Calculated properties

a collision-limit estimate on CCSD(T)//PBE0-D3(BJ) run on gas-phase reaction WCl5(NiPr2) → WCl5 + NiPr2 (remark: not checked against measurements; spin-orbit coupling is treated only roughly) finished: log10 k∞ (s⁻¹), upper bound, 200 °C = -0.6, log10 k∞ (s⁻¹), upper bound, 300 °C = 3.1, log10 k∞ (s⁻¹), upper bound, 400 °C = 5.6
a collision-limit estimate on PBE0-D3(BJ) run on the gas-phase reaction AlCl(NH2)2 → AlCl(NH2) + NH2 (remark: not checked against measurements) finished: log10 k∞ (s⁻¹), upper bound, 200 °C = -28.7, log10 k∞ (s⁻¹), upper bound, 300 °C = -20.5, log10 k∞ (s⁻¹), upper bound, 400 °C = -14.8
a collision-limit estimate on ωB97M-V//PBE0-D3(BJ) run on gas-phase reaction SnCl → Sn + Cl (remark: not checked against measurements; spin-orbit coupling is treated only roughly) finished: log10 k∞ (s⁻¹), upper bound, 200 °C = -26.2, log10 k∞ (s⁻¹), upper bound, 300 °C = -19.2, log10 k∞ (s⁻¹), upper bound, 400 °C = -14.3
a collision-limit estimate on ωB97M-V//PBE0-D3(BJ) run on gas-phase reaction YCp2Et → YCp2 + Et (remark: not checked against measurements) finished: log10 k∞ (s⁻¹), upper bound, 200 °C = -11.9, log10 k∞ (s⁻¹), upper bound, 300 °C = -6.4, log10 k∞ (s⁻¹), upper bound, 400 °C = -2.6
a collision-limit estimate on PBE0-D3(BJ) run on the gas-phase reaction Ru(CO)4(PEt3) → Ru(CO)3(PEt3) + CO (remark: not checked against measurements) finished: log10 k∞ (s⁻¹), upper bound, 200 °C = 1.3, log10 k∞ (s⁻¹), upper bound, 300 °C = 4.3, log10 k∞ (s⁻¹), upper bound, 400 °C = 6.3
a collision-limit estimate on r2SCAN-D4//PBE0-D3(BJ) run on gas-phase reaction Cu(mmp) → Cu + mmp, mmp: 1-methoxy-2-methyl-2-propoxo (remark: not checked against measurements) finished: log10 k∞ (s⁻¹), upper bound, 200 °C = -12.5, log10 k∞ (s⁻¹), upper bound, 300 °C = -7.4, log10 k∞ (s⁻¹), upper bound, 400 °C = -3.8
a collision-limit estimate on ωB97M-V//PBE0-D3(BJ) run on gas-phase reaction [InCl2I]2 → 2 InCl2I (remark: not checked against measurements) finished: log10 k∞ (s⁻¹), upper bound, 200 °C = 5.5, log10 k∞ (s⁻¹), upper bound, 300 °C = 7.9, log10 k∞ (s⁻¹), upper bound, 400 °C = 9.6
a collision-limit estimate on ωB97M-V//PBE0-D3(BJ) run on gas-phase reaction ZrF3Cl → ZrF3 + Cl (remark: not checked against measurements) finished: log10 k∞ (s⁻¹), upper bound, 200 °C = -38.0, log10 k∞ (s⁻¹), upper bound, 300 °C = -28.5, log10 k∞ (s⁻¹), upper bound, 400 °C = -21.8
a collision-limit estimate on ωB97M-V//PBE0-D3(BJ) run on gas-phase reaction [Sc(vinyl)3]2 → 2 Sc(vinyl)3 (remark: not checked against measurements) finished: log10 k∞ (s⁻¹), upper bound, 200 °C = 2.3, log10 k∞ (s⁻¹), upper bound, 300 °C = 5.4, log10 k∞ (s⁻¹), upper bound, 400 °C = 7.6
a collision-limit estimate on r2SCAN-D4//PBE0-D3(BJ) run on gas-phase reaction GaCl2(hfac) → GaCl2 + hfac, hfac: hexafluoroacetylacetonato (remark: not checked against measurements) finished: log10 k∞ (s⁻¹), upper bound, 200 °C = -25.1, log10 k∞ (s⁻¹), upper bound, 300 °C = -17.0, log10 k∞ (s⁻¹), upper bound, 400 °C = -11.3
a collision-limit estimate on r2SCAN-D4//PBE0-D3(BJ) run on gas-phase reaction TaCl4(NHiPr) → TaCl4 + NHiPr (remark: not checked against measurements) finished: log10 k∞ (s⁻¹), upper bound, 200 °C = -16.2, log10 k∞ (s⁻¹), upper bound, 300 °C = -9.9, log10 k∞ (s⁻¹), upper bound, 400 °C = -5.5
a collision-limit estimate on ωB97M-V//PBE0-D3(BJ) run on gas-phase reaction SnH2F2 → SnH2F + F (remark: not checked against measurements) finished: log10 k∞ (s⁻¹), upper bound, 200 °C = -36.9, log10 k∞ (s⁻¹), upper bound, 300 °C = -27.5, log10 k∞ (s⁻¹), upper bound, 400 °C = -20.9
a collision-limit estimate on ωB97M-V//PBE0-D3(BJ) run on gas-phase reaction [Ge(OiPr)2]2 → 2 Ge(OiPr)2 (remark: not checked against measurements) finished: log10 k∞ (s⁻¹), upper bound, 200 °C = 9.2, log10 k∞ (s⁻¹), upper bound, 300 °C = 11.2, log10 k∞ (s⁻¹), upper bound, 400 °C = 12.7
a collision-limit estimate on CCSD(T)//PBE0-D3(BJ) run on the gas-phase reaction Hf(CH2Ph)Cl3 → HfCl3 + CH2Ph (remark: not checked against measurements) finished: log10 k∞ (s⁻¹), upper bound, 200 °C = -12.4, log10 k∞ (s⁻¹), upper bound, 300 °C = -6.9, log10 k∞ (s⁻¹), upper bound, 400 °C = -3.0
a collision-limit estimate on ωB97M-V//PBE0-D3(BJ) run on gas-phase reaction Ru(thd)2(CO)2 → Ru(thd)(CO)2 + thd, thd: 2,2,6,6-tetramethyl-3,5-heptanedionato (remark: not checked against measurements) finished: log10 k∞ (s⁻¹), upper bound, 200 °C = -13.9, log10 k∞ (s⁻¹), upper bound, 300 °C = -7.5, log10 k∞ (s⁻¹), upper bound, 400 °C = -3.0
a collision-limit estimate on r2SCAN-D4//PBE0-D3(BJ) run on gas-phase reaction [GaHCl2]2 → 2 GaHCl2 (remark: not checked against measurements) finished: log10 k∞ (s⁻¹), upper bound, 200 °C = 7.1, log10 k∞ (s⁻¹), upper bound, 300 °C = 9.1, log10 k∞ (s⁻¹), upper bound, 400 °C = 10.4
a collision-limit estimate on ωB97M(2)//PBE0-D3(BJ) run on gas-phase reaction TiCl3I → TiCl2I + Cl (remark: not checked against measurements) finished: log10 k∞ (s⁻¹), upper bound, 200 °C = -24.8, log10 k∞ (s⁻¹), upper bound, 300 °C = -17.5, log10 k∞ (s⁻¹), upper bound, 400 °C = -12.4
a collision-limit estimate on ωB97M(2)//PBE0-D3(BJ) run on gas-phase reaction [GaH2(OEt)]2 → 2 GaH2(OEt) (remark: not checked against measurements) finished: log10 k∞ (s⁻¹), upper bound, 200 °C = -1.1, log10 k∞ (s⁻¹), upper bound, 300 °C = 2.6, log10 k∞ (s⁻¹), upper bound, 400 °C = 5.2
a collision-limit estimate on r2SCAN-D4//PBE0-D3(BJ) run on gas-phase reaction BMe2(NiPr2) → BMe2 + NiPr2 (remark: not checked against measurements) finished: log10 k∞ (s⁻¹), upper bound, 200 °C = -29.2, log10 k∞ (s⁻¹), upper bound, 300 °C = -20.5, log10 k∞ (s⁻¹), upper bound, 400 °C = -14.3
a collision-limit estimate on CCSD(T)//PBE0-D3(BJ) run on gas-phase reaction Rh(hfac)(CO)2 → Rh(hfac)(CO) + CO, hfac: hexafluoroacetylacetonato (remark: not checked against measurements) finished: log10 k∞ (s⁻¹), upper bound, 200 °C = -5.9, log10 k∞ (s⁻¹), upper bound, 300 °C = -1.6, log10 k∞ (s⁻¹), upper bound, 400 °C = 1.3
a collision-limit estimate on CCSD(T)//PBE0-D3(BJ) run on gas-phase reaction SnCl2(OiPr)2 → SnCl2(OiPr) + OiPr (remark: not checked against measurements) finished: log10 k∞ (s⁻¹), upper bound, 200 °C = -15.1, log10 k∞ (s⁻¹), upper bound, 300 °C = -8.8, log10 k∞ (s⁻¹), upper bound, 400 °C = -4.4
a collision-limit estimate on ωB97M-V//PBE0-D3(BJ) run on gas-phase reaction SnMe3(SiH3) → SnMe3 + SiH3 (remark: not checked against measurements) finished: log10 k∞ (s⁻¹), upper bound, 200 °C = -12.7, log10 k∞ (s⁻¹), upper bound, 300 °C = -7.3, log10 k∞ (s⁻¹), upper bound, 400 °C = -3.5
a collision-limit estimate on ωB97M-V//PBE0-D3(BJ) run on gas-phase reaction GeMe3(SiH3) → GeMe3 + SiH3 (remark: not checked against measurements) finished: log10 k∞ (s⁻¹), upper bound, 200 °C = -15.4, log10 k∞ (s⁻¹), upper bound, 300 °C = -9.5, log10 k∞ (s⁻¹), upper bound, 400 °C = -5.4
a collision-limit estimate on ωB97M-V//PBE0-D3(BJ) run on gas-phase reaction Co(MeCp)(C4H6) → Co(C4H6) + MeCp, C4H6: butadiene (remark: not checked against measurements; unsure, as CCSD(T) disagrees; a ground state's spin is unsure) finished: log10 k∞ (s⁻¹), upper bound, 200 °C = -19.9, log10 k∞ (s⁻¹), upper bound, 300 °C = -12.7, log10 k∞ (s⁻¹), upper bound, 400 °C = -7.6